r²SCAN gives the hydrogen interstitial in alpha-quartz GeO2 in P3_121, #152 (q = +1) a net atomic charge from Bader analysis for one Ge atom 3.0 Å from the center of the defect of 2.51 e, a ⟨q_Bader⟩ over 2 O atoms at 3.1 Å from the defect centre of -1.27 e, a net atomic charge from Bader analysis for one Ge atom 3.1 Å from the center of the defect of 2.51 e, a ⟨q_Bader⟩ over 2 O atoms at 3.3 Å from the defect centre of -1.25 e, a net atomic charge from Bader analysis for one O atom 3.4 Å from the center of the defect of -1.25 e and a net atomic charge from Bader analysis for one Ge atom 3.4 Å from the center of the defect of 2.52 e. r²SCAN predicts that sulfur on a lattice site complexed with the oxygen interstitial in diamond-cubic Ge in Fd-3m, #227 (at the experimental lattice parameters, charge state 0) has a net atomic charge from Bader analysis for one Ge atom 1.7 Å from the center of the defect of 0.85 e, a Bader charge on a single Ge atom at 2.6 Å from the defect centre, the lower of 2 distinct values there of 0.07 e, a net Bader charge of one germanium atom located 2.6 Å from the center of the defect, for the higher-valued of 2 kinds of site there of 0.27 e, a net atomic charge from Bader analysis for one Ge atom 3.3 Å from the center of the defect of 0.26 e, a net atomic charge from Bader analysis for one Ge atom 3.5 Å from the center of the defect of -0.01 e and a net atomic charge from Bader analysis for one Ge atom 3.6 Å from the center of the defect of 0.55 e.